AgCuIn2Se4 (I-42m, #121), n-type carriers by r²SCAN + spin-orbit coupling (remark: The undoped crystal's own electrons and holes change the coefficient by 10 μV/K or more up to 10¹⁸ per cm³ at 300 K, up to 10¹⁹ at 600 K and up to 10¹⁹ at 900 K, and the second set's often at heavier doping and lower temperature too. Those values hang on the gap, and on giving electrons and holes the same relaxation time. r2SCAN usually makes a gap too narrow. HSE06 gives these bands a gap of 0.59 eV) → Seebeck coefficient α for a doping density of 1e+18/cm³ at 900 K -59 μV/K, Seebeck coefficient α for a doping density of 1e+19/cm³ at 900 K -82 μV/K